GFN1-xTB (tight binding) gives Si4Ge3C in P-43m (+2% biaxial strain in the (111) plane) an electronic DOS in a window of about ±0.2 eV centered on the Fermi energy of 0.126 states/eV per atom, a ΔE vs. the undeformed cell of 9.140 meV atom⁻¹ and an average in-plane stress (tensile positive) of 3.669 GPa.
PBE+D3(BJ) gives TaWSSe3 in P3m1 (-3% uniaxial strain along [11-20]) an electronic DOS in a window of about ±0.2 eV centered on the Fermi energy of 0.460 states/eV per atom, a ΔE vs. the undeformed cell of 10.57 meV atom⁻¹ and a uniaxial stress (+ tensile, − compressive) of -5.710 GPa.
PBE gives Pd$_{4}$InGa in P-6m2, no. 187 an electronic DOS in a window of about ±0.2 eV centered on the Fermi energy of 0.292 states/eV per atom.
WC gives Ni$_{3}$Pd in Cmmm, no. 65 (pressurized to 16 GPa) (remark: doubtful: the average over energy may be far from the value at the Fermi level itself, and can even change the other way) an electronic DOS in a window of about ±0.2 eV centered on the Fermi energy of 1.409 states/eV per atom.
TPSS gives 1T-niobium ditelluride in P-3m1, no. 164 an electronic DOS in a window of about ±0.2 eV centered on the Fermi energy of 0.639 states/eV per atom and an average v$_{F}$ of 4.648 10⁵ m/s.
r²SCAN predicts that Sn (tin) in I-43d, no. 220 has an electronic DOS in a window of about ±0.2 eV centered on the Fermi energy of 0.562 states/eV per atom.
PBE gives Fe$_{2}$IrNi$_{5}$ in I4/mmm, no. 139 (pressurized to 16 GPa) (remark: doubtful) an electronic DOS in a window of about ±0.2 eV centered on the Fermi energy of 0.839 states/eV per atom.
r²SCAN predicts that ζ′-Au$_{5}$Sn (biaxial ε$_{∥}$ = +0.75%, (0001) plane) has an electronic DOS in a window of about ±0.2 eV centered on the Fermi energy of 0.273 states/eV per atom.
PBEsol predicts that Ca$_{2}$FeTeO$_{6}$ in Fm-3m, no. 225 (with the lattice vectors of Sr$_{2}$FeTeO$_{6}$) (remark: doubtful) has an electronic DOS in a window of about ±0.2 eV centered on the Fermi energy of 0.298 states/eV per atom and a spin polarization ratio near the Fermi energy of -92.08 %.
PBE gives SiC (silicon carbide) in P6$_{3}$/mmc, no. 194 an electronic DOS in a window of about ±0.2 eV centered on the Fermi energy of 0.118 states/eV per atom.
r²SCAN gives AlTaS$_{4}$ in Cmmm, no. 65 (+2% uniaxial strain parallel to [100]) an electronic DOS in a window of about ±0.2 eV centered on the Fermi energy of 0.144 states/eV per atom.
PW91 predicts that FeMn$_{2}$ in P-3m1, no. 164 (remark: doubtful) has an electronic DOS in a window of about ±0.2 eV centered on the Fermi energy of 1.792 states/eV per atom and an average v$_{F}$ of 2.816 10⁵ m/s.
r2SCAN+SOC gives SnBiSbS4 in R3m (on the lattice of SnBiSbSe4) an electronic DOS in a window of about ±0.2 eV centered on the Fermi energy of 0.456 states/eV per atom.
r²SCAN predicts that Ta$_{2}$IrCo$_{5}$ in Amm2, no. 38 has an electronic DOS in a window of about ±0.2 eV centered on the Fermi energy of 0.739 states/eV per atom.
LAK gives PtCoO$_{2}$ delafossite (remark: doubtful) an electronic DOS in a window of about ±0.2 eV centered on the Fermi energy of 0.112 states/eV per atom.
RPBE predicts that LuNbS4 in I-4m2 (at 3 GPa) has an electronic DOS in a window of about ±0.2 eV centered on the Fermi energy of 0.153 states/eV per atom.